DFT results

V2AlTiC4 in #2, neutral C-site vacancy (v(C)) (next to 2 Al, 1 Ti and 3 V), 32-atom cell, chemical potentials of the pure elements by GGA-PBEsol -> defect formation enthalpy ΔHf -0.4 eV
CaAl2O4 (monocalcium aluminate) in #11, Ti-on-Al substitution (TiAl) (site 2 of 2), substitution level 1/16 by r²SCAN -> substitution energy 1.4 eV
Al2Si2O7 in C2/m by r2SCAN+D3(BJ) -> atomic volume 10 A^3/atom
MnCo4 in I4/m, (101) surface, 8.7 Å film by HSE06 -> magnetization M 2.3 μB/atom
Ca5Ge3 in #140, Si-on-Ge substitution (SiGe) (8-fold site), substitution level 1/12 by r²SCAN -> substitution energy 0.6 eV
SrMg3Cu in P21/m, (110) surface, 8.1 Å film by HISS -> average DOS within approximately ±0.2 eV of the Fermi level 0.512 states/eV per atom
InSbTe4(010) surface in #12, d_slab = 6.5 Å by mBEEF -> conduction band minimum below the vacuum level 4.9 eV
Ge2S3Se in #8, P-on-S substitution (PS) (site 2 of 3), 5.56% P substitution by r2SCAN+D3(BJ) -> a 10.74 angstrom, unit cell dimension b 5.930 angstrom, c 5.930 angstrom, doped-site bond distance d_avg, averaged over the 2 nearest neighbours 2.326 angstrom, relative change in volume per atom -0.520 %
ULa2O6 in P-3m1 by r2SCAN+rVV10 -> atomic volume 14 A^3/atom
SnCd2S2Se in #156, Cl-on-Se substitution (ClSe), substitution level 1/4 by WC (remark: doubtful: it includes the strain energy of another functional's geometry) -> substitution energy -0.2 eV
Ir5NbTa4 in #123 by GGA-PBEsol -> lowest Γ-point phonon frequency excluding acoustic modes (imaginary reported as negative) 46.30 1/cm
A15 IrMo3, Ga-on-Ir substitution (GaIr), substitution level 1/8 by r²SCAN -> substitution energy -0.4 eV
AsS2 in C2 by r2SCAN+D3(BJ)-ATM -> atomic volume 24 A^3/atom
Cu3LaS3 in #148, Bi-on-S substitution (BiS), substitution level 1/12 by MACE-MPA-0 (machine-learned potential) -> substitution energy 2.4 eV
Fe11Si in #12, Co-on-Fe substitution (CoFe) (site 1 of 5), substitution level 1/33 by HSEsol -> average DOS within approximately ±0.4 eV of the Fermi level 0.387 states/eV per atom, spin polarization near the Fermi level -38.23 %, net spin magnetisation per cell 91.04 Bohr magnetons, maximum local spin moment 3.055 Bohr magnetons
ZrSi2O6 in #15, Ge-on-Si substitution (GeSi), substitution level 1/8 by HISS -> theoretical largest spacing between adjacent energy levels near the Fermi level 7.822 eV, theoretical HOMO-LUMO gap 7.822 eV
orthorhombic CaGe2O5, Ga-on-Ge substitution (GaGe) (5-fold site), substitution level 1/8 by r²SCAN -> theoretical largest spacing between adjacent energy levels near the Fermi level 3.504 eV, theoretical HOMO-LUMO gap 0.142 eV
SnSSe in #15, nanosheet, 1L by mBEEF (remark: doubtful) -> me* 0.38 m_0
HgIr2O6 in #162 by BLYP -> average DOS within approximately ±0.4 eV of the Fermi level 0.736 states/eV per atom, spin polarization near the Fermi level 0.70 %, maximum local spin moment 0.228 Bohr magnetons
Al2Ge2O7 in #14 by rigid-ion Morse (force field) -> lowest Γ-point phonon frequency excluding acoustic modes (imaginary reported as negative) 92.28 1/cm
Al3Ga5As2Sb6 in #6, neutral Sb-site vacancy (VSb) (site 6 of 6), 32-atom cell, chemical potentials of the pure elements by HSE06 -> defect formation enthalpy ΔHf 3.2 eV
Pd4Te(101) surface in #114, d_slab = 7.9 Å by r2SCAN+SOC (remark: doubtful: it includes the strain energy of another functional's geometry) -> E_surf 1.1 J m⁻²
IrLi2Na2O4 in #12, neutral O-site vacancy (VO) (4-fold site), 27-atom cell, chemical potentials of the pure elements by r²SCAN -> defect formation enthalpy ΔHf 4.3 eV
Ti4GeN2 in Cmcm, Sn substituting for Ti (14-fold site), 1 in 24 by BEEF-vdW -> average DOS within approximately ±0.4 eV of the Fermi level 0.537 states/eV per atom
2H-tantalum disulfide by optB88-vdW -> average DOS within approximately ±0.4 eV of the Fermi level 0.644 states/eV per atom
Sc2AsTe in #166 by HSE06 -> theoretical band-gap energy 0.0 eV
Au4CsRbP2 in #22 by r2SCAN+rVV10 -> photon energy at which the absorption coefficient reaches 10 μm⁻¹ 1.516 eV, reflectance at 589 nm 41.57 %, refractive index at a wavelength of 589 nm 3.123, extinction coefficient k at 589 nm 2.092, refractive index at a wavelength of 193 nm 1.566, extinction coefficient k at 193 nm 1.057
CoC4N6 in Pnnm, S substituting for N (next to 1 C), 1 in 24 by GGA-PBEsol -> net spin magnetisation per cell 5 Bohr magnetons, maximum local spin moment 1.448 Bohr magnetons
Pd2Bi in P-62m by r²SCAN -> average DOS within approximately ±0.2 eV of the Fermi level 0.553 states/eV per atom
ScAu5 in C2/m, (010) surface, 4.1 Å film by HSE06 -> theoretical band-gap energy 0.0 eV
AgAuSc(100) surface in #129, d_slab = 8.8 Å by WC -> average DOS within approximately ±0.2 eV of the Fermi level 0.585 states/eV per atom
Ru5Rh in Cm, (010) surface, 5.4 Å film by r²SCAN -> nearest-neighbor distance averaged over all atoms 2.511 angstrom, film thickness t from the outermost nuclear positions 3.942 angstrom, closest atom–atom distance 2.470 angstrom